Crystal	Symmetry	lab value	Theory	Remark	top zone-centre optical mode [cm-1]
rutile VO2	-	VO2 (low-temperature phase, P21/c): highest zone-centre phonon 710 cm⁻¹ (infrared-active, E perpendicular to a_m, infrared spectroscopy)	HSE06	without LO-TO splitting	817
Ga3AlAs3Sb	#160	-	GGA-PBEsol	without LO-TO splitting	336